Computed values

ScAg on AlGaSb2(001) by DFT (r2SCAN) => interface energy E_int -0.21 J/m²
crystalline AgW on amorphous Al2O3 with 4.5 O/nm² between them by DFT (r2SCAN) (remark: a learned potential made the glass; this method failed its lab check) => EWF 4.610 eV
Lu3Pt on amorphous Al2O3 by r²SCAN with HSE06 band edges (remark: a learned potential made the glass; doubtful) => φ_Bp 5.019 eV
P4mm BaTiO3(110) on P-4m2 AlGaAs2(100) [zincblende (110)] by r²SCAN+rVV10 with HSE06 band edges => ΔE_v (BaTiO3 relative to AlGaAs2) -3.21 eV, ΔE_c (BaTiO3 relative to AlGaAs2) -1.68 eV
TiGa3(001) grown on InN(11-20) by r²SCAN+rVV10 (remark: this method failed a lab check: work of separation) => ideal work of separation (W_sep) 2.32 J/m²
amorphous ZrO2 with a crystalline Zr3YC4 metal gate, with 2 interfacial O atoms per nm² by DFT (r2SCAN) (remark: a learned potential made the glass; this method failed its lab check) => EWF 3.649 eV
P4/mmm PdHg(101) on I41/a SrZnF4(101) by r²SCAN+rVV10 => shortest interatomic distance across the interface 2.31 angstrom, interface dipole potential -0.61 eV
CuGaSe2(110) on CuInS2(110) by r²SCAN+rVV10 with HSE06 band edges (remark: this method missed its lab check) => ΔE_c (CuGaSe2 relative to CuInS2) 0.42 eV
YCu5(10-10) grown on HfO2(010) [Pbca] by r²SCAN+rVV10 => shortest interatomic distance across the interface 2.06 angstrom, interface dipole potential -0.43 eV
amorphous Y0.7Al0.3O1.09N0.27 on GaSb by r²SCAN with hybrid band edges (remark: a learned potential made the glass; this method failed its lab check) => conduction band offset (CBO, Y0.7Al0.3O1.09N0.27 relative to GaSb) 1.93 eV, valence band offset (VBO, barrier for holes) 2.015 eV
RuAl(100) grown on SrCO3(001) by r²SCAN+rVV10 (remark: this method failed a lab check: work of separation) => ideal work of separation (W_sep) 1.02 J/m²
InGaO3(11-20) grown on AlGaAs2(100) [zincblende (110)] by r²SCAN+rVV10 => ideal work of separation (W_sep) 1.61 J/m², shortest interatomic distance across the interface 1.73 angstrom, interface dipole potential -1.39 eV
TlBiTe2(10-14) grown on BeTe(110) by r²SCAN+rVV10 => ideal work of separation (W_sep) 0.25 J/m², shortest interatomic distance across the interface 2.56 angstrom, interface dipole potential -0.28 eV
Sn on Si(111) by DFT (r2SCAN) => interface energy E_int 0.49 J/m²
Fddd TiGe2(001) on Fm-3m CaSe(100) by r²SCAN+rVV10 => shortest interatomic distance across the interface 2.70 angstrom, interface dipole potential 1.14 eV
LuS(100) grown on Bi2Al4O9(010) by r²SCAN+rVV10 (remark: this method failed a lab check: work of separation) => ideal work of separation (W_sep) 1.87 J/m²